Calculated properties

Q: What does PET-MAD, by classical dynamics give for Na$_{6}$Ba$_{3}$Zr$_{26}$N$_{39}$ in P3 (element: Na, temperature: 600, vacancies: 0)?
A: The activation energy of Na's diffusion in the perfect crystal, in dynamics under a universal potential is 0.38 eV.